First-principles data

PBEsol run on yttrium-doped Hf0.5Zr0.5O2, monoclinic P21/c polymorph, 12.5% cation-site substitution, 3.12% of O sites vacant as compensation, epitaxially strained to the (001) plane of the polar phase at +2% biaxial strain, in its own lowest-energy orientation, single Hf14Zr14Y4O62 SQS (remark: not checked against measurements) finished: energy relative to the polar Pca21 film = -58.8 meV per formula unit
r²SCAN+rVV10 run on ZrN(100) slab, initially bare, with I surface coverage of 4.8 atoms per square nanometre, reaction 1/2 I2(g) → I(surface), A = 0.84 nm² per surface cell (remark: not checked against measurements) finished: mean reaction energy (from zero up to this coverage) = -2.51 eV, mean reaction energy (from 2.4 per nm² up to this coverage) = -2.31 eV
transition-state theory on r²SCAN+rVV10 run on a-Si:H with 10 at.% H (H12Si108 model), reaction Si-H + HBr → Si-Br + H2 of one molecule with one Si-H bond, at a 1.5 Å bond chosen as representative, where the Si under attack has one H neighbor at 1.50 Å and three Si at 2.33, 2.35 and 2.48 Å, and the leaving H is bound to 1 Si (remark: not checked against measurements; a learned potential made the glass; may be several orders of magnitude too high; no tunnelling or back reaction) finished: log10 of the rate constant in s⁻¹ (once the molecule is beside the bond, 25 °C) = 11.8
rev-vdW-DF2 run on As_Se defect in a free-standing 1T-SnSe2 monolayer (remark: not checked against measurements) finished: formation energy when neutral (from solid As and solid Se) = 1.66 eV
PBE0-D3(BJ)/SMD//B3LYP-D4 run on the aqueous cleavage of the Si-N bond of Si(NH2)F2-N(SiH3)2 (a cluster model of silicon nitride) by OH⁻ with N(CH3)4⁺, 3 further explicit waters, etchant at 1 mol/L, its parts already together, associative path (remark: this method missed its lab check) finished: Gibbs energy of the reactant complex relative to the separated reactants (25 °C) = 23.7 kJ/mol, Gibbs energy of the first transition state relative to the separated reactants (Si-O forms and H transfer, 25 °C) = 41.9 kJ/mol, Gibbs energy of the first intermediate relative to the separated reactants (adduct, 25 °C) = -49.8 kJ/mol, Gibbs energy of the second transition state relative to the separated reactants (Si-O forms and 2 H transfers, 25 °C) = 16.5 kJ/mol, Gibbs energy of the second intermediate relative to the separated reactants (adduct, 25 °C) = -44.5 kJ/mol, Gibbs energy of the third intermediate relative to the separated reactants (adduct, 25 °C) = 4.6 kJ/mol
r2SCAN run on amorphous oxide with a metal composition of In:Ga:Zn = 5:1:6, O atom (bonded to 2 In and 2 Zn; 3.04 Å from the defect) at an O vacancy holding one H (charge +1; as H on metal; the missing O was bonded to 3 In; nearest metals In at 2.1 Å, In at 2.3 Å, In at 2.5 Å, Zn at 3.4 Å and In at 3.5 Å) (remark: not checked against measurements; a learned potential made the glass; without the cell's charged background, about 0.2 eV higher per unit of positive charge; with the core hole its sign may differ) finished: initial-state O 1s binding-energy shift (relative to its element's mean in the defect-free film) = 0.25 eV, initial-state O 1s binding-energy shift (relative to the same atom without the defect) = 0.26 eV
HSE06 on r²SCAN+rVV10 geometries run on zinc blende polymorph of ZnO with an anion-site Se fraction of 4.17%, relaxed lattice, Zn48O46Se2 simulation cell (remark: this method missed its lab check) finished: calculated band gap (counting any defect levels) = 2.13 eV
HSE06 run on 4H-SiC, Ga-on-Si substitution neighboring a vacant Si site, hexagonal–hexagonal Si site pair, spin magnetic moment per defect of 2 μB at charge -1 and 3 μB at charge -2 (remark: the same atoms are lower as another defect; the spin is unsure; may be a broken-symmetry spin state; the pair isn't bound at some charges; such values missed their lab check) finished: emission width at 0 K (electron capture at charge -1) = 0.32 eV, emission width at 0 K (hole capture at charge -2) = 0.32 eV
transition-state theory on rev-vdW-DF2//r²SCAN+rVV10 run on chlorinated α-Al2O3(0001) (5.1 nm⁻² terminal Cl, 5.1 nm⁻² bridging OH), reaction O-H* + HfCl4 → O-HfCl3* + HCl (first ligand exchange), lateral cell size 1.37 nm² (remark: r2SCAN+rVV10 missed its lab check on barriers) finished: log10 of the rate of crossing the barrier in s⁻¹ (from the gas at 1 Torr, per free site, 100 °C) = -21.3, log10 of the rate of crossing the barrier in s⁻¹ (from the gas at 1 Torr, per free site, 200 °C) = -16.7, log10 of the rate of crossing the barrier in s⁻¹ (from the gas at 1 Torr, per free site, 300 °C) = -13.7, log10 of the rate of crossing the barrier in s⁻¹ (from the gas at 1 Torr, per free site, 400 °C) = -11.6, log10 of the rate constant of crossing the barrier in s⁻¹ (from the adsorbed state, 100 °C) = -12.0, log10 of the rate constant of crossing the barrier in s⁻¹ (from the adsorbed state, 200 °C) = -6.9
harmonic transition-state theory on rev-vdW-DF2 run on the reaction SiH4* → SiH3* + H* on Si-terminated MnP-type RhSi(011) (axes b < a < c) precovered with 12.6 Si per nm², 1.58 nm² cell (remark: this method missed its lab check on clean surfaces' barriers; the search may have missed a lower arrangement of the layer) finished: log10 of the forward rate constant in s⁻¹ (200 °C) = 7.6, log10 of the forward rate constant in s⁻¹ (300 °C) = 8.2, log10 of the forward rate constant in s⁻¹ (400 °C) = 8.7, log10 of the backward rate constant in s⁻¹ (300 °C, per site at unit coverages) = 2.7, log10 of the reaction probability per collision from the gas (300 °C) = -3.4
r2SCAN run on amorphous In-Ga-Zn oxide (In:Ga:Zn = 2:1:3), In atom (neighbours O at 2.09, 2.20, 2.24, 2.27 and 2.31 Å; nearest metal Zn at 2.96 Å; 1.83 Å from the defect) at an O vacancy with one H 2.1 Å away (charge 0; as H on metal; the missing O was bonded to 2 In, 1 Ga and 1 Zn; the metals nearest to the vacant site are In at 1.7 Å, In at 1.8 Å, Ga at 2.5 Å, Zn at 2.6 Å and Zn at 3.2 Å) (remark: a learned potential made the glass; this form is never the stable one in HSE06) finished: net s spin on the atom (in its PAW sphere) = 0.048 electrons, net p spin on the atom (in its PAW sphere) = 0.047 electrons, net d spin on the atom (in its PAW sphere) = 0.017 electrons
PBEsol ΔSCF on r²SCAN geometries run on cubic Y2O3 (space group Ia-3), F on O's site next to Hf on Y's site, charge 0, on the Y site with 6 O at 2.25 to 2.33 Å, atom: O with 1 Hf at 2.07 Å and 3 Y at 2.33 to 2.40 Å, 2.1 Å from the defect (remark: such values missed their lab check) finished: core-level O 1s binding-energy shift (relative to the perfect crystal) = 0.32 eV
PBEsol ΔSCF on r²SCAN+rVV10 geometries run on bare (110)-oriented tungsten surface, C atom (bonded to 3 H and Al, and to W of the surface) of intact adsorbed AlMe2Cl, at a coverage of 0.88/nm² (remark: its lab check passed, but had no case like this; at best metastable, as a reacted form is lower) finished: core-level C 1s binding energy (from the Fermi level, calibrated to one measured line) = 283.45 eV
HSE06 ΔSCF on r²SCAN+rVV10 geometries run on unfunctionalized (0001) face of hexagonal La2O3, F atom (bonded to C; one of 5 alike) of intact adsorbed hexafluoroacetylacetone (enol), at a coverage of 0.83/nm² (remark: its lab check passed, but had no case like this; a little less sure, as it converged slowly) finished: core-level F 1s binding energy (from the vacuum level of the adsorbate-free surface, calibrated to one measured line) = 692.75 eV
HSE06 on r²SCAN geometries run on Si (space group Fd-3m), N substituting for Si at an intrinsic stacking fault (ISF) on (111), defect charge 0, associated charge carrier included, high-doping limit (remark: not checked against measurements) finished: segregation energy (on the site nearest the fault plane, negative if bound) = -0.070 eV
r²SCAN on r²SCAN+rVV10 geometries run on hydroxylated m-HfO2(-111) slab with 2.3 singly coordinated and 2.3 bridge-bonded OH groups per nm² of surface, O atom (bonded to S, and to Hf of the surface; one of 2 alike) of intact adsorbed SO2, at a coverage of 0.76/nm² finished: Bader charge of O (ground state) = -1.31 e, Bader charge of O (with the core hole, counting its charge) = -0.75 e, adsorbate's gain of Bader electrons with the core hole (which overstates the charge transfer) = 0.30